First-principles data

Q: What does r²SCAN give for Ni5Zn2Sb (I4/mmm, #139)?
A: The crystal density is 9.38 g/cm^3, the energy above the lowest-energy combination of other phases is 27 meV atom⁻¹, the atomization energy per atom is 3.76 eV per atom and the density of states at the Fermi energy is 0.52 per eV per atom.

Q: What does r²SCAN give for LaPrAl (P6_3/mmc, #194)?
A: The crystal density is 5.60 g/cm^3, the energy above the lowest-energy combination of other phases is 50 meV atom⁻¹ and the density of states at the Fermi energy is 1.21 per eV per atom.